Simulation summary

Compound	Space group	Theory	Mean Bader effective charge QB of La [e]	Mean Bader effective charge QB of Cu [e]	Mean Bader effective charge QB of As [e]	Mean Bader effective charge QB of O [e]	Mean Bader effective charge QB of Se [e]
LaCu2As2O4Se2	C2/m	r²SCAN	2.26	0.47	1.57	-1.27	-0.63